First-principles data

Within DFT (r2SCAN), the (010) monoclinic In3Al2GaN6 surface (space group Cm) (thickness t = 10.0 Å) is found to have an electron affinity of 4.20 eV. Within r2SCAN+rVV10, the (100) orthorhombic AgCoGaO3 surface (space group Pmn2_1) (thickness t = 8.0 Å) is found to have a work function of 4.95 eV. Within PBE+D3(BJ), Hf2Sn2S3Se5 (space group Cm) is found to have a volume of 24.1 Å³/atom. Within rigid-ion Morse (force field), tetragonal ordered Ba0.25Ca0.75ZrO3 (space group P-42m) (remark: doubtful: the cell and its end members may not have kept one structure) is found to have an energy of mixing from BaZrO3 and CaZrO3 in the I4/mcm structure of 18.94 meV/atom.